DFT results

Crystal; Symmetry; Case; expt.; Theory; Calculated electronic band gap [eV]
wurtzite AlP; P63mc; (10-10) surface, 16.7 Å film; bulk AlP (zincblende, F-43m): band gap 2.45 eV (298 K, indirect); HSE06@PBE; 2.57
HfGeSi2O8; Pmmm; -; -; GGA-PBEsol; 1.53
CrZr₄N₅ (010); #71; 9.0-Å-thick slab; -; HSE06 hybrid DFT; 0.00
NbTaLi₂O₆; #146; -; -; HSE06 hybrid DFT; 4.96